DFT results

low-density a-InGaZnO₄ (ρ = 5.53 g/cm³), In atom (bonded to 5 O at 2.07 to 2.16 Å), defect-free, quenched sample 4; HSE06 on r2SCAN geometries (remark: such values missed their lab check, which had only other elements; a learned potential made the glass); ¹¹⁵In quadrupolar coupling constant C_Q: 274 MHz
indium gallium oxide (amorphous, 2 In per 1 Ga), In atom (bonded to 5 O; 2.92 Å from the defect) at interstitial H (charge -1; as a hydroxyl; nearest metals Ga at 2.4 Å, In at 2.6 Å, In at 2.6 Å, Ga at 2.8 Å and In at 2.9 Å); LAK on r2SCAN geometries (remark: such values missed their lab check, which had only other elements; a learned potential made the glass; metals trap two of the electrons, and in HSE06 such forms are almost never as stable as charge +1); ¹¹⁵In quadrupolar coupling constant C_Q: 146 MHz
a-In–Ga–Zn–O with cation ratio In:Ga:Zn = 4:2:3, In atom (bonded to 6 O; 2.75 Å from the defect) at an O vacancy holding two H (charge +2; as one H on metal and a hydroxyl; the missing O was bonded to 3 In; nearest metals In at 2.0 Å, In at 2.2 Å, In at 2.2 Å, Ga at 3.0 Å and Zn at 3.1 Å); LAK on r2SCAN geometries (remark: such values missed their lab check, which had only other elements; a learned potential made the glass; the sign means little, as η is near 1); ¹¹⁵In quadrupolar coupling constant C_Q: 199 MHz
indium gallium oxide (amorphous, 3 In per 1 Ga), In atom (bonded to 5 O; 3.98 Å from the defect) at an O vacancy holding one H (charge +1; as H on metal; the missing O was bonded to 1 In and 2 Ga; nearest metals Ga at 2.1 Å, In at 2.3 Å, Ga at 2.7 Å, Ga at 3.3 Å and In at 3.5 Å); HSE06 on r2SCAN geometries (remark: such values missed their lab check, which had only other elements; a learned potential made the glass); ¹¹⁵In quadrupolar coupling constant C_Q: -275 MHz
indium zinc oxide (amorphous, 5 In per 1 Zn), In atom (bonded to 6 O at 2.03 to 2.47 Å), defect-free, quenched sample 1; r2SCAN (remark: such values missed their lab check, which had only other elements; a learned potential made the glass); ¹¹⁵In quadrupolar coupling constant C_Q: -287 MHz; asymmetry parameter of the nuclear quadrupole interaction: 0.22
a-In–Ga–Zn–O with cation ratio In:Ga:Zn = 1:4:1, In atom (bonded to 5 O; to 6 O without the defect; 3.95 Å from the defect) at an O vacancy holding one H (charge +1; as H on metal; the missing O was bonded to 1 In and 2 Ga; nearest metals Zn at 2.0 Å, In at 2.3 Å, Ga at 2.7 Å, Ga at 3.1 Å and Ga at 3.4 Å); HSE06 on r2SCAN geometries (remark: such values missed their lab check, which had only other elements; a learned potential made the glass; includes a lasting rearrangement of the glass); ¹¹⁵In quadrupolar coupling constant C_Q: -352 MHz
a-In–Ga–Zn–O with cation ratio In:Ga:Zn = 1:1:4, In atom (with a share of the trapped electrons; neighbours O at 2.08, 2.11 and 2.12 Å; nearest metal In at 2.76 Å; 3.77 Å from the defect) at interstitial H (charge -1; as a hydroxyl; nearest metals Zn at 2.4 Å, Zn at 2.4 Å, Ga at 3.1 Å, In at 3.4 Å and Ga at 3.4 Å); HSE06 on r2SCAN geometries (remark: such values missed their lab check, which had only other elements; a learned potential made the glass; metals trap two of the electrons, and in HSE06 such forms are almost never as stable as charge +1); ¹¹⁵In quadrupolar coupling constant C_Q: -215 MHz; asymmetry parameter of the nuclear quadrupole interaction: 0.70
amorphous In-Zn oxide (In:Zn = 2:1), In atom (bonded to 5 O; 3.16 Å from the defect) at an O vacancy holding one H (charge -1; as H on metal; the missing O was bonded to 3 In and 1 Zn; nearest metals In at 1.8 Å, In at 2.0 Å, Zn at 2.1 Å, In at 3.2 Å and In at 3.4 Å); LAK on r2SCAN geometries (remark: such values missed their lab check, which had only other elements; a learned potential made the glass; it may ionize in a larger cell; metals trap two of the electrons, and in HSE06 such forms are almost never as stable as charge +1; includes a lasting rearrangement of the glass; the sign means little, as η is near 1); ¹¹⁵In quadrupolar coupling constant C_Q: -317 MHz
a-In–Ga–Zn–O with cation ratio In:Ga:Zn = 10:1:1, In atom (bonded to 5 O at 2.07 to 2.29 Å), defect-free, quenched sample 3; r2SCAN (remark: such values missed their lab check, which had only other elements; a learned potential made the glass); ¹¹⁵In quadrupolar coupling constant C_Q: 125 MHz; asymmetry parameter of the nuclear quadrupole interaction: 0.82
a-In–Ga–Zn–O with cation ratio In:Ga:Zn = 5:1:3, In atom (bonded to 5 O at 2.08 to 2.17 Å), defect-free, quenched sample 2; r2SCAN (remark: such values missed their lab check, which had only other elements; a learned potential made the glass; the sign means little, as η is near 1); ¹¹⁵In quadrupolar coupling constant C_Q: -216 MHz; asymmetry parameter of the nuclear quadrupole interaction: 1
a-In–Ga–Zn–O with cation ratio In:Ga:Zn = 2:2:1, In atom (bonded to 6 O; to 5 O without the defect; 2.60 Å from the defect) at interstitial H (charge -1; as a hydroxyl; nearest metals Zn at 2.2 Å, In at 2.5 Å, In at 2.6 Å, Ga at 2.7 Å and Zn at 2.7 Å); r2SCAN (remark: such values missed their lab check, which had only other elements; a learned potential made the glass; metals trap two of the electrons, and in HSE06 such forms are almost never as stable as charge +1; includes a lasting rearrangement of the glass); ¹¹⁵In quadrupolar coupling constant C_Q: -183 MHz; asymmetry parameter of the nuclear quadrupole interaction: 0.31
a-In–Ga–Zn–O with cation ratio In:Ga:Zn = 1:1:2, In atom (bonded to 6 O; 3.62 Å from the defect) at interstitial H (charge -1; as H on metal; nearest metals In at 1.8 Å, In at 2.0 Å, In at 2.9 Å, Zn at 3.0 Å and Zn at 3.0 Å); r2SCAN (remark: such values missed their lab check, which had only other elements; a learned potential made the glass; usually not the lowest form at this charge; includes a lasting rearrangement of the glass; the sign means little, as η is near 1); ¹¹⁵In quadrupolar coupling constant C_Q: -367 MHz; asymmetry parameter of the nuclear quadrupole interaction: 0.90
indium gallium oxide (amorphous, 1 In per 1 Ga), In atom (bonded to 6 O at 2.16 to 2.33 Å), defect-free, quenched sample 2; LAK on r2SCAN geometries (remark: such values missed their lab check, which had only other elements; a learned potential made the glass); ¹¹⁵In quadrupolar coupling constant C_Q: 42 MHz
amorphous In-Ga-Zn oxide (In:Ga:Zn = 3:1:1), In atom (neighbours O at 2.07, 2.10, 2.10, 2.14 and 2.43 Å; nearest metal Ga at 3.38 Å; 2.8 Å from the defect) at interstitial H (charge +1; as a hydroxyl; nearest metals In at 2.5 Å, In at 2.8 Å, In at 2.9 Å, In at 3.1 Å and In at 3.1 Å); HSE06 on r2SCAN geometries (remark: such values missed their lab check, which had only other elements; a learned potential made the glass); ¹¹⁵In quadrupolar coupling constant C_Q: 185 MHz; asymmetry parameter of the nuclear quadrupole interaction: 0.71
a-In–Ga–Zn–O with cation ratio In:Ga:Zn = 2:1:1, In atom (bonded to 6 O; 3.77 Å from the defect) at an O vacancy holding one H (charge +1; as H on metal; the missing O was bonded to 2 In and 1 Ga; nearest metals In at 2.1 Å, In at 2.1 Å, Ga at 2.8 Å, Zn at 3.7 Å and Ga at 3.9 Å); r2SCAN (remark: such values missed their lab check, which had only other elements; a learned potential made the glass; includes a lasting rearrangement of the glass); ¹¹⁵In quadrupolar coupling constant C_Q: 152 MHz; asymmetry parameter of the nuclear quadrupole interaction: 0.52
indium zinc oxide (amorphous, 1 In per 1 Zn), In atom (bonded to 5 O and 1 H; to 6 O without the defect; 2.15 Å from the defect) at an O vacancy holding two H (charge +2; as one H on metal and a hydroxyl; the missing O was bonded to 3 In and 1 Zn; nearest metals Zn at 1.9 Å, In at 2.2 Å, In at 2.2 Å, In at 2.7 Å and Zn at 3.3 Å); r2SCAN (remark: such values missed their lab check, which had only other elements; a learned potential made the glass; the structure isn't a minimum in HSE06); ¹¹⁵In quadrupolar coupling constant C_Q: -137 MHz; asymmetry parameter of the nuclear quadrupole interaction: 0.89
a-In–Ga–Zn–O with cation ratio In:Ga:Zn = 3:1:2, In atom (bonded to 5 O; 3.41 Å from the defect) at interstitial H (charge -1; as H on metal; nearest metals Ga at 1.7 Å, In at 1.9 Å, Zn at 2.2 Å, Ga at 3.0 Å and In at 3.4 Å); HSE06 on r2SCAN geometries (remark: such values missed their lab check, which had only other elements; a learned potential made the glass; the structure isn't a minimum in HSE06; usually not the lowest form at this charge; the sign means little, as η is near 1); ¹¹⁵In quadrupolar coupling constant C_Q: 198 MHz
glassy In₂O₃, In atom (bonded to 5 O; 3.29 Å from the defect) at interstitial H (charge -1; as a hydroxyl; nearest metals In at 2.6 Å, In at 2.7 Å, In at 2.7 Å, In at 3.2 Å and In at 3.2 Å); LAK on r2SCAN geometries (remark: such values missed their lab check, which had only other elements; a learned potential made the glass; it may ionize in a larger cell; metals trap two of the electrons, and in HSE06 such forms are almost never as stable as charge +1; includes a lasting rearrangement of the glass); ¹¹⁵In quadrupolar coupling constant C_Q: 298 MHz